Calculated properties

DFT-r2SCAN gives NiCo (Pmma, No. 51) (at a pressure of 20 GPa) a bulk modulus of 313 GPa.

SevenNet-0 (machine-learned potential) predicts that Ni₂Au₃Sr (P6/mmm, No. 191) has a volume of 18.8 Å³/atom.

DFT-r2SCAN predicts that Cu₃PtNi₃ (R3m, No. 160) has a net magnetic moment of 0.24 μB/atom.

MS0 predicts that Sc₅As₄Se (Immm, No. 71) has a density of states within about 0.2 eV of the Fermi level of 0.189 states/eV per atom.